DFT results

Crystal	Space group	measured	Theory	Result
Ge2As2Te5	P-3m1, #164	density = 6.3 g/cm³ (trigonal, X-ray density)	rev-vdW-DF2	D_calc 6.25 g/cm³; energy above the convex hull of competing phases 7 meV per atom
LiGa4Al12As16	I-43m, #217	-	DFT-r2SCAN	D_calc 4.06 g/cm³; energy above the convex hull of competing phases 47 meV per atom; crystal binding energy relative to isolated atoms 3.63 eV per atom; electronic DOS g(EF) 0.14 per eV per atom
Pd2Te3	R-3c, #167	-	DFT-r2SCAN	D_calc 7.93 g/cm³; energy above the convex hull of competing phases 49 meV per atom; crystal binding energy relative to isolated atoms 3.30 eV per atom; electronic DOS g(EF) 0.49 per eV per atom
ScTi3Sn7SbO16	P1	-	DFT-r2SCAN	D_calc 5.30 g/cm³; crystal binding energy relative to isolated atoms 5.39 eV per atom
Ni2TiSi2O8	Pc	-	r2SCAN+U	D_calc 4.16 g/cm³; energy above the convex hull of competing phases 64 meV per atom
BeAl2B2	Cmmm	-	DFT-r2SCAN	D_calc 2.88 g/cm³; energy above the convex hull of competing phases 153 meV per atom; crystal binding energy relative to isolated atoms 4.59 eV per atom; electronic DOS g(EF) 0.19 per eV per atom
Sn3Ge19Si4	C2, #5	-	r2SCAN+rVV10	D_calc 5.05 g/cm³; energy above the convex hull of competing phases 29 meV per atom; crystal binding energy relative to isolated atoms 4.08 eV per atom
La6Rh5	Amm2	-	DFT-r2SCAN	D_calc 7.87 g/cm³; energy above the convex hull of competing phases 43 meV per atom; crystal binding energy relative to isolated atoms 5.34 eV per atom; electronic DOS g(EF) 0.38 per eV per atom
In2W3Mo3S6	P-6, #174	-	r2SCAN+rVV10	D_calc 7.45 g/cm³; energy above the convex hull of competing phases 149 meV per atom; crystal binding energy relative to isolated atoms 5.27 eV per atom
Ba2ZrO3	Immm, #71	-	DFT-r2SCAN	D_calc 5.97 g/cm³; energy above the convex hull of competing phases 121 meV per atom; crystal binding energy relative to isolated atoms 5.92 eV per atom; electronic DOS g(EF) 0.12 per eV per atom
Ca3Si4B12	Cmmm	-	DFT-r2SCAN	D_calc 2.49 g/cm³; energy above the convex hull of competing phases 58 meV per atom; crystal binding energy relative to isolated atoms 5.58 eV per atom; electronic DOS g(EF) 0.13 per eV per atom
Sc2MnRh	Fm-3m, #225	-	DFT-r2SCAN	D_calc 5.71 g/cm³; energy above the convex hull of competing phases 88 meV per atom; crystal binding energy relative to isolated atoms 4.68 eV per atom; electronic DOS g(EF) 0.58 per eV per atom
RbAl7O2N6	I-4m2, #119	-	r2SCAN+rVV10	D_calc 3.60 g/cm³; energy above the convex hull of competing phases 74 meV per atom; crystal binding energy relative to isolated atoms 5.74 eV per atom
Ba2Sb	I4/mmm, #139	density = 5.23 g/cm³ (La2Sb type, X-ray diffraction)	r2SCAN+rVV10	D_calc 5.14 g/cm³; energy above the convex hull of competing phases 23 meV per atom; crystal binding energy relative to isolated atoms 3.50 eV per atom; electronic DOS g(EF) 0.44 per eV per atom
K8Ag8Mg8HfSn7O32	P1, #1	-	r2SCAN+rVV10	D_calc 5.65 g/cm³; energy above the convex hull of competing phases 28 meV per atom; crystal binding energy relative to isolated atoms 4.58 eV per atom
Ba4GeO	I4mm, #107	-	DFT-r2SCAN	D_calc 4.44 g/cm³; crystal binding energy relative to isolated atoms 3.66 eV per atom; electronic DOS g(EF) 0.26 per eV per atom
LaSi2 (lanthanum disilicide)	P6/mmm, #191	LaSi2 (tetragonal, ThSi2 type, I41/amd): density = 5 g/cm³	DFT-r2SCAN	D_calc 4.98 g/cm³; energy above the convex hull of competing phases 33 meV per atom; crystal binding energy relative to isolated atoms 5.09 eV per atom; electronic DOS g(EF) 0.69 per eV per atom
Bi4Ti9O18	P-1, #2	-	DFT-r2SCAN	D_calc 5.38 g/cm³; energy above the convex hull of competing phases 76 meV per atom; crystal binding energy relative to isolated atoms 6.13 eV per atom; electronic DOS g(EF) 0.14 per eV per atom
AlNbN2	P6_3mc, #186	-	DFT-r2SCAN	D_calc 5.76 g/cm³; energy above the convex hull of competing phases 249 meV per atom; crystal binding energy relative to isolated atoms 6.14 eV per atom
Na15W4O20	P-1	-	r2SCANh	D_calc 4.86 g/cm³; energy above the convex hull of competing phases 31 meV per atom
CsTiW3Si8N16	P-6m2	-	DFT-r2SCAN	D_calc 5.25 g/cm³; energy above the convex hull of competing phases -1 meV per atom; crystal binding energy relative to isolated atoms 6.10 eV per atom; electronic DOS g(EF) 0.14 per eV per atom
Ta2W4Mo3	I4mm, #107	-	DFT-r2SCAN	D_calc 15.81 g/cm³; energy above the convex hull of competing phases 2 meV per atom; crystal binding energy relative to isolated atoms 7.30 eV per atom; electronic DOS g(EF) 0.43 per eV per atom
LiLu3Cu2S6	P31m, #157	-	DFT-r2SCAN	D_calc 5.91 g/cm³; energy above the convex hull of competing phases 19 meV per atom; crystal binding energy relative to isolated atoms 5.04 eV per atom
Zr4Co2As5	P-3m1, #164	-	DFT-r2SCAN	D_calc 6.91 g/cm³; energy above the convex hull of competing phases 105 meV per atom; crystal binding energy relative to isolated atoms 5.14 eV per atom; electronic DOS g(EF) 0.46 per eV per atom
BiSb (bismuth antimonide)	R-3c, #167	BiSb (R-3m): density = 8.392 g/cm³ (284.15 K, specific gravity of Bi-Sb alloy)	r2SCAN+rVV10	D_calc 7.75 g/cm³; energy above the convex hull of competing phases 62 meV per atom; crystal binding energy relative to isolated atoms 2.62 eV per atom; electronic DOS g(EF) 0.11 per eV per atom
gurimite (barium orthovanadate)	-	density = 5.14 g/cm³ (hexagonal, 298 K)	DFT-r2SCAN	D_calc 5.16 g/cm³; energy above the convex hull of competing phases -141 meV per atom; crystal binding energy relative to isolated atoms 6.07 eV per atom
La3MgO	Pm-3m, #221	-	r2SCAN+rVV10	D_calc 5.70 g/cm³; energy above the convex hull of competing phases -35 meV per atom; crystal binding energy relative to isolated atoms 4.79 eV per atom; electronic DOS g(EF) 0.70 per eV per atom
Sc5ZnSb3	P6_3/mcm, #193	-	r2SCAN+rVV10	D_calc 5.70 g/cm³; energy above the convex hull of competing phases 38 meV per atom; crystal binding energy relative to isolated atoms 4.34 eV per atom; electronic DOS g(EF) 0.73 per eV per atom
BaBiO3 (barium bismuthate)	P-1, #2	BaBiO3 (orthorhombic): density = 7.88 g/cm³	DFT-r2SCAN	D_calc 7.69 g/cm³; energy above the convex hull of competing phases 49 meV per atom; crystal binding energy relative to isolated atoms 4.51 eV per atom
Heusler TmAu2In	-	-	DFT-r2SCAN	D_calc 13.83 g/cm³; energy above the convex hull of competing phases -3 meV per atom; electronic DOS g(EF) 0.39 per eV per atom
Sc6Hf6Ti4C11	R-3m, #166	-	DFT-r2SCAN	D_calc 7.14 g/cm³; energy above the convex hull of competing phases 44 meV per atom; crystal binding energy relative to isolated atoms 6.92 eV per atom; electronic DOS g(EF) 0.23 per eV per atom
Zn16ReP7N24	Pm, #6	-	r2SCANh	D_calc 5.81 g/cm³